PBEsol run on ordered Mg₀.₅Zn₀.₅O (R3m), (11-20) surface, 9.7-Å-thick slab finished: ionization energy = 5.55 eV
PBE+D3(BJ) run on TaSTe (R3m), atomically thin sheet, 2-layer-thick film (remark: doubtful) finished: work function = 4.15 eV
PBEsol run on SnCrO₄ (Cmmm) finished: volume = 10.8 Å³ per atom
PET-OMat-S (machine-learned potential) run on W₂MoSi₆ (Fmmm) finished: formation energy = -0.38 eV per atom
HSE06 run on In₂NP (P3m1), (11-20) surface, 3.9-Å-thick slab finished: theoretical smallest direct gap = 2.537 eV
LDA run on Sc₂AlN₃ (P-3m1), neutral Al_Sc, supercell of 24 atoms finished: theoretical widest gap near the Fermi level = 0.490 eV, theoretical gap between filled and empty levels = 0.490 eV
PBEsol run on ordered AlP₀.₂₅As₀.₇₅ (Amm2), neutral Pᵢ, 64-atom supercell, referenced to the pure elements finished: formation energy = 2.66 eV
r2SCAN+rVV10 run on IrCu (R-3m) (remark: doubtful: it includes the strain energy of another functional's geometry) finished: formation energy = 0.09 eV per atom
LAK run on wurtzite gallium(III) antimonide, (10-10) surface, 3.7-Å-thick slab (remark: doubtful: it includes the strain energy of another functional's geometry) finished: surface energy = 0.37 J/m²
LDA run on TaMoSeS₃, atomically thin sheet (remark: doubtful) finished: work function = 6.10 eV
PBEsol run on rock-salt HfN (Fm-3m), (001) surface, 13.6 Å film finished: mean distance to the nearest neighbour = 2.195 Å, distance between the film's outermost nuclei = 11.37 Å, shortest distance between two atoms = 2.106 Å
revPBE+D3 run on K3NaTe2O8 (P-3m1) (remark: doubtful: it includes the strain energy of another functional's geometry) finished: formation energy = -1.47 eV per atom